α-cristobalite SiO2(101) with 4.9 single silanols per nm², reaction Ge-O-H* + AlMe3 → Ge-O-AlMe2* + CH4 (next cycle's ligand exchange; following O-H* + GeCl4 → O-GeCl3* + HCl and then O-GeCl3* + H2O → O-GeCl2(OH)* + HCl and then O-GeCl2(OH)* + H2O → O-GeCl(OH)2* + HCl and then O-GeCl(OH)2* + H2O → O-Ge(OH)3* + HCl; the grafted Ge is bonded to one O of the surface), 1.63 nm² cell
functional: RPBE//r²SCAN+rVV10
remark: r2SCAN+rVV10 missed its lab check on barriers
activation energy from the adsorbed state: 0.53 eV
energy of the transition state with respect to the infinitely separated reactants: 0.21 eV
activation barrier for the reverse reaction, starting from the adsorbed products: 1.54 eV

H-covered Ge(100)-(2×1) at 1 ML (one H per dimer atom), reaction Ge-H* + Ta(NMe2)5 → Ge-NMe2* + TaH(NMe2)4 (ligand's swap with surface hydrogen), 1.28 nm² slab cell
functional: ωB97M-V//r²SCAN+rVV10
remark: not checked against measurements; the saddle covers only part of the step
forward barrier, highest climb from a minimum to a saddle point: 1.33 eV
TS energy vs. separated reactants: 0.33 eV
activation energy of the reverse step, largest rise from a minimum to a saddle: 0.73 eV
max(Ej − Ei) over all states i and later states j of the reaction path, including the desorbed state: 1.43 eV